Relaxed structures from a DFT study of CH3CNC(CH)CH2 adsorbed on Al/Cu-terminated θ-CuAl2(101)

They can include metastable forms and reference structures, such as a clean host or a free molecule. Learned potentials proposed many of the starting structures, and made any amorphous part.

A slab (Al48C5Cu24H6N), relaxed in rev-vdW-DF2 with the first 30 atoms held:
84
Lattice="12.0884 0 0 -3.0221 11.6434 0 0 0 22.5" pbc="T T F"
Al 3.979 2.763 6
Al 10.023 2.763 6
Al 0.957 6.644 6
Al 7.001 6.644 6
Al -2.065 10.525 6
Al 3.979 10.525 6
Cu 0 1.254 6.348
Cu 6.044 1.254 6.348
Cu 3.022 5.135 6.348
Cu 9.066 5.135 6.348
Cu 0 9.016 6.348
Cu 6.044 9.016 6.348
Al 0.957 3.626 6.696
Al 7.001 3.626 6.696
Al 3.979 7.507 6.696
Al 10.023 7.507 6.696
Al 0.957 11.388 6.696
Al 7.001 11.388 6.696
Al 2.065 1.235 7.896
Al 8.11 1.235 7.896
Al -0.957 5.116 7.896
Al 5.088 5.116 7.896
Al 2.065 8.997 7.896
Al 8.11 8.997 7.896
Cu 3.022 3.607 8.244
Cu 9.066 3.607 8.244
Cu 0 7.488 8.244
Cu 6.044 7.488 8.244
Cu 3.022 11.369 8.244
Cu 9.066 11.369 8.244
Al 5.038 2.075 8.58
Al 11.132 2.089 8.582
Al 2.073 5.992 8.583
Al 8.075 5.964 8.573
Al -0.982 9.834 8.581
Al 5.113 9.853 8.635
Al 6.989 3.571 9.739
Al 10.029 7.446 9.72
Al 0.977 3.59 9.755
Al 3.989 7.457 9.759
Al 0.95 11.331 9.765
Al 7.063 11.345 9.81
Cu 9.036 2.05 10.146
Cu 0.006 5.942 10.111
Cu 6.008 5.915 10.136
Cu 3.019 9.812 10.141
Cu 2.987 2.069 10.2
Cu 9.117 9.804 10.229
Al 1.038 0.442 10.422
Al 7.045 0.485 10.525
Al 3.946 4.391 10.526
Al 10.043 4.405 10.483
Al 6.967 8.245 10.488
Al 0.887 8.309 10.575
Al 11.094 2.083 11.531
Al 5.048 1.995 11.614
Al 8.036 5.801 11.641
Al 2.018 5.918 11.669
Al 5.075 9.802 11.722
Cu 3.047 0.409 12.042
Cu 6.022 4.308 12.025
Cu 0.049 4.371 11.996
Cu 8.982 8.054 11.959
Cu 3.065 8.21 12.03
Cu 9.153 0.488 12.127
Al -1.075 9.603 12.107
Al 7.659 2.534 12.331
Al -1.33 6.422 12.315
Al 4.679 6.406 12.341
Al 7.758 10.222 12.347
Al 1.755 10.338 12.303
Al 1.504 2.492 12.491
C 10.925 0.987 13.241
N 8.714 11.468 13.398
C 1.815 0.964 13.696
C -2.071 11.456 13.806
C -1.539 10.133 14.107
H 2.625 0.969 14.438
H 10.123 2.654 14.391
C 10.668 1.711 14.545
H -2.24 9.442 14.589
H -0.559 10.151 14.602
H -0.466 1.932 15.056
H 10.072 1.075 15.224

A slab (Al48C5Cu24H6N), relaxed in rev-vdW-DF2 with the first 30 atoms held:
84
Lattice="12.0884 0 0 -3.0221 11.6434 0 0 0 22.5" pbc="T T F"
Al 3.979 2.763 6
Al 10.023 2.763 6
Al 0.957 6.644 6
Al 7.001 6.644 6
Al -2.065 10.525 6
Al 3.979 10.525 6
Cu 0 1.254 6.348
Cu 6.044 1.254 6.348
Cu 3.022 5.135 6.348
Cu 9.066 5.135 6.348
Cu 0 9.016 6.348
Cu 6.044 9.016 6.348
Al 0.957 3.626 6.696
Al 7.001 3.626 6.696
Al 3.979 7.507 6.696
Al 10.023 7.507 6.696
Al 0.957 11.388 6.696
Al 7.001 11.388 6.696
Al 2.065 1.235 7.896
Al 8.11 1.235 7.896
Al -0.957 5.116 7.896
Al 5.088 5.116 7.896
Al 2.065 8.997 7.896
Al 8.11 8.997 7.896
Cu 3.022 3.607 8.244
Cu 9.066 3.607 8.244
Cu 0 7.488 8.244
Cu 6.044 7.488 8.244
Cu 3.022 11.369 8.244
Cu 9.066 11.369 8.244
Al 5.049 2.067 8.58
Al 11.14 2.088 8.62
Al 8.064 5.941 8.622
Al 2.052 5.981 8.562
Al -0.982 9.832 8.572
Al 5.068 9.853 8.572
Al 4.008 7.468 9.743
Al 10.005 7.468 9.719
Al 0.987 11.3 9.707
Al 6.998 3.54 9.755
Al 1.006 3.6 9.768
Al 7.012 11.308 9.759
Cu 9.043 2.022 10.129
Cu -0.069 5.934 10.118
Cu 3.01 9.799 10.115
Cu 9.046 9.782 10.145
Cu 2.991 2.023 10.175
Cu 5.988 5.92 10.202
Al 0.988 0.403 10.494
Al 7.005 0.471 10.498
Al 9.944 4.409 10.496
Al 7.011 8.247 10.507
Al 0.949 8.265 10.484
Al 3.917 4.372 10.551
Al 1.956 5.962 11.506
Al 5.041 1.968 11.617
Al 5.039 9.734 11.647
Al 11.012 1.904 11.662
Al 8.039 5.901 11.726
Al -1.024 9.677 11.695
Cu 3.079 0.292 11.935
Cu -0.138 4.178 11.931
Cu 9.044 0.396 12.036
Cu 6.057 4.289 12.01
Cu 3.103 8.171 11.964
Cu 9.058 8.178 12.049
Al 1.552 2.342 12.297
Al 7.689 2.492 12.34
Al -1.215 6.588 12.297
Al 1.698 10.201 12.345
Al 7.69 10.267 12.345
Al 4.376 6.121 12.651
N 1.229 5.309 13.209
C -0.024 5.567 13.638
C 2.329 3.239 13.859
C 2.274 4.597 13.948
H 3.162 2.767 14.396
C 3.351 5.485 14.42
H 3.002 6.427 14.871
C -0.437 5.186 15.027
H 4.059 4.963 15.077
H 10.558 5.116 15.107
H 0.021 4.239 15.352
H -0.107 5.976 15.727

A slab (Al48C5Cu24H6N), relaxed in rev-vdW-DF2 with the first 30 atoms held:
84
Lattice="12.0884 0 0 -3.0221 11.6434 0 0 0 22.5" pbc="T T F"
Al 3.979 2.763 6
Al 10.023 2.763 6
Al 0.957 6.644 6
Al 7.001 6.644 6
Al -2.065 10.525 6
Al 3.979 10.525 6
Cu 0 1.254 6.348
Cu 6.044 1.254 6.348
Cu 3.022 5.135 6.348
Cu 9.066 5.135 6.348
Cu 0 9.016 6.348
Cu 6.044 9.016 6.348
Al 0.957 3.626 6.696
Al 7.001 3.626 6.696
Al 3.979 7.507 6.696
Al 10.023 7.507 6.696
Al 0.957 11.388 6.696
Al 7.001 11.388 6.696
Al 2.065 1.235 7.896
Al 8.11 1.235 7.896
Al -0.957 5.116 7.896
Al 5.088 5.116 7.896
Al 2.065 8.997 7.896
Al 8.11 8.997 7.896
Cu 3.022 3.607 8.244
Cu 9.066 3.607 8.244
Cu 0 7.488 8.244
Cu 6.044 7.488 8.244
Cu 3.022 11.369 8.244
Cu 9.066 11.369 8.244
Al 5.047 2.064 8.642
Al 11.068 2.052 8.56
Al 2.027 5.976 8.556
Al 8.118 5.97 8.607
Al -0.97 9.837 8.587
Al 5.046 9.834 8.565
Al 0.961 3.529 9.64
Al 7.007 3.573 9.75
Al 3.984 7.452 9.732
Al 7.001 11.303 9.695
Al 10.037 7.494 9.762
Al 0.955 11.328 9.767
Cu 6.035 5.92 10.128
Cu 2.995 9.799 10.128
Cu 9.048 9.809 10.149
Cu 2.956 2.049 10.226
Cu 9.044 2.041 10.18
Cu -0.06 5.978 10.191
Al 10.053 4.372 10.435
Al 0.914 0.462 10.539
Al 6.949 0.5 10.509
Al 4.007 4.355 10.501
Al 7.035 8.243 10.482
Al 0.935 8.294 10.505
Al 2.114 5.978 11.475
Al 5.021 9.67 11.627
Al 5.035 2.014 11.749
Al 8.034 5.851 11.67
Al -1.02 9.734 11.686
Al 10.908 1.913 11.8
Cu 0.27 4.304 11.806
Cu 8.989 0.278 11.914
Cu 3.071 0.368 12.037
Cu 6.042 4.307 12.018
Cu 3.045 8.202 12.032
Cu 9.069 8.18 12.033
Al 7.81 2.617 12.321
Al 4.726 6.429 12.332
Al 7.696 10.265 12.339
Al -1.469 6.321 12.391
Al 1.675 10.257 12.351
Al 1.506 2.143 12.491
N 10.434 3.052 13.392
C 0.713 3.544 13.673
C 9.161 3.066 13.774
C -0.634 3.947 13.833
H 1.435 4.209 14.166
C -1.001 5.345 14.194
H -0.135 5.882 14.61
H 10.225 5.474 14.856
H 8.258 4.579 15.045
C 8.724 3.582 15.115
H 7.938 2.914 15.502
H 9.546 3.622 15.845

A slab (Al48C5Cu24H6N), relaxed in rev-vdW-DF2 with the first 30 atoms held:
84
Lattice="12.0884 0 0 -3.0221 11.6434 0 0 0 22.5" pbc="T T F"
Al 3.979 2.763 6
Al 10.023 2.763 6
Al 0.957 6.644 6
Al 7.001 6.644 6
Al -2.065 10.525 6
Al 3.979 10.525 6
Cu 0 1.254 6.348
Cu 6.044 1.254 6.348
Cu 3.022 5.135 6.348
Cu 9.066 5.135 6.348
Cu 0 9.016 6.348
Cu 6.044 9.016 6.348
Al 0.957 3.626 6.696
Al 7.001 3.626 6.696
Al 3.979 7.507 6.696
Al 10.023 7.507 6.696
Al 0.957 11.388 6.696
Al 7.001 11.388 6.696
Al 2.065 1.235 7.896
Al 8.11 1.235 7.896
Al -0.957 5.116 7.896
Al 5.088 5.116 7.896
Al 2.065 8.997 7.896
Al 8.11 8.997 7.896
Cu 3.022 3.607 8.244
Cu 9.066 3.607 8.244
Cu 0 7.488 8.244
Cu 6.044 7.488 8.244
Cu 3.022 11.369 8.244
Cu 9.066 11.369 8.244
Al 5.101 2.088 8.613
Al 11.096 2.086 8.555
Al 2.027 5.957 8.565
Al 8.093 5.955 8.581
Al -0.982 9.821 8.635
Al 5.059 9.836 8.582
Al 0.964 3.572 9.732
Al 3.987 7.42 9.697
Al 7.025 3.61 9.777
Al 10.032 7.422 9.751
Al 0.966 11.334 9.753
Al 7.017 11.31 9.751
Cu 3.01 2.041 10.127
Cu 9.015 2.115 10.139
Cu -0.014 5.918 10.131
Cu 6.03 5.913 10.153
Cu 3.001 9.805 10.181
Cu 9.034 9.793 10.2
Al 7.017 0.508 10.412
Al 1.001 0.465 10.5
Al 4.019 4.354 10.491
Al 10.012 4.413 10.507
Al 0.909 8.271 10.513
Al 6.96 8.211 10.565
Al 11.178 2.076 11.47
Al 2.005 5.792 11.632
Al 4.988 1.966 11.686
Al 8.057 5.848 11.686
Al 4.917 9.69 11.725
Al -0.984 9.772 11.755
Cu 9.249 0.515 11.859
Cu 2.954 8.051 11.909
Cu 3.022 0.421 12.023
Cu 0.022 4.312 12.031
Cu 9.124 8.139 12.008
Cu 6.069 4.282 12.055
Al 1.704 2.544 12.331
Al 4.675 6.375 12.332
Al 1.82 10.443 12.35
Al 7.545 2.384 12.445
Al -1.339 6.38 12.357
Al 7.615 10.081 12.391
N 4.471 10.704 13.383
C 8.593 1.232 13.743
C 3.23 10.917 13.764
C 5.605 11.477 13.845
H 9.451 1.731 14.22
C 6.788 10.644 14.233
H 7.554 11.246 14.744
H 5.541 1.039 14.781
H 6.531 9.76 14.833
C 5.927 0.033 15.015
H 2.089 11.155 15.541
H 6.791 0.148 15.685

A slab (Al48C5Cu24H6N), relaxed in rev-vdW-DF2 with the first 30 atoms held:
84
Lattice="12.0884 0 0 -3.0221 11.6434 0 0 0 22.5" pbc="T T F"
Al 3.979 2.763 6
Al 10.023 2.763 6
Al 0.957 6.644 6
Al 7.001 6.644 6
Al -2.065 10.525 6
Al 3.979 10.525 6
Cu 0 1.254 6.348
Cu 6.044 1.254 6.348
Cu 3.022 5.135 6.348
Cu 9.066 5.135 6.348
Cu 0 9.016 6.348
Cu 6.044 9.016 6.348
Al 0.957 3.626 6.696
Al 7.001 3.626 6.696
Al 3.979 7.507 6.696
Al 10.023 7.507 6.696
Al 0.957 11.388 6.696
Al 7.001 11.388 6.696
Al 2.065 1.235 7.896
Al 8.11 1.235 7.896
Al -0.957 5.116 7.896
Al 5.088 5.116 7.896
Al 2.065 8.997 7.896
Al 8.11 8.997 7.896
Cu 3.022 3.607 8.244
Cu 9.066 3.607 8.244
Cu 0 7.488 8.244
Cu 6.044 7.488 8.244
Cu 3.022 11.369 8.244
Cu 9.066 11.369 8.244
Al 5.061 2.089 8.569
Al 11.128 2.08 8.577
Al 8.073 5.95 8.581
Al 2.052 5.977 8.605
Al -0.99 9.83 8.58
Al 5.071 9.856 8.599
Al 0.929 3.563 9.748
Al 10.023 7.458 9.709
Al 7.021 3.557 9.751
Al 3.977 7.457 9.765
Al 0.964 11.336 9.762
Al 7.028 11.341 9.767
Cu -0.024 5.933 10.126
Cu 2.942 9.784 10.146
Cu 9.139 2.047 10.179
Cu 2.998 2.082 10.152
Cu 5.994 5.901 10.151
Cu 9.069 9.826 10.251
Al 1.156 0.364 10.403
Al 7.004 8.181 10.45
Al 7.078 0.461 10.504
Al 3.944 4.383 10.526
Al 10.008 4.426 10.477
Al 0.794 8.304 10.562
Al 5.122 2.009 11.546
Al 4.928 9.71 11.634
Al 8.023 5.805 11.678
Al 1.953 5.859 11.722
Cu 3.132 0.484 12.017
Al 11.042 2.116 12.006
Cu 6.033 4.304 12.042
Cu -0.058 4.358 12.005
Cu 2.961 8.142 12.025
Cu 9.038 8.06 11.962
Cu 9.073 0.448 12.066
Al 7.754 2.593 12.334
Al 1.887 2.962 12.343
Al -1.251 9.866 12.307
Al 7.534 10.019 12.282
Al 1.586 10.218 12.334
Al -1.327 6.439 12.352
Al 4.637 6.38 12.36
N 11.771 0.8 13.171
C 10.58 0.004 13.409
C 2.005 1.401 13.53
C 0.911 0.483 13.686
C -1.857 10.764 14.159
H 2.761 1.313 14.323
H 9.389 10.223 14.599
C 10.071 0.081 14.838
H -0.957 10.694 14.784
H 6.116 11.154 14.955
H 9.868 1.129 15.125
H 7.785 11.33 15.56
